DFT results

formula & symmetry & system & functional & remark & nuclear quadrupole coupling constant C$_Q$ of ⁴⁷Ti [MHz] \\
\hline
rutile titania & - & substitutional technetium on the titanium site (TcTi), charge 0, spin 3/2, about D2h symmetry, nucleus: Ti with 6 O at 1.93 to 2.00 Å, 3.57 Å from the atom with the most spin, mean of 4 alike & r²SCAN on HSE06 geometries & not checked against measurements & -18.3 \\
o-hafnium dioxide & Pca2$_1$, #29 & titanium–yttrium defect pair (TiHf–YHf), charge 0, spin 1/2, about C1 symmetry, nucleus: Ti with 7 O at 1.88 to 2.29 Å, part of the defect, 2.15 Å from the atom with the most spin & r²SCAN on HSE06 geometries & not checked against measurements; a lower, rearranged state exists; the electron may be partly the host's own; the sign means little, as η is near 1 & 32.9 \\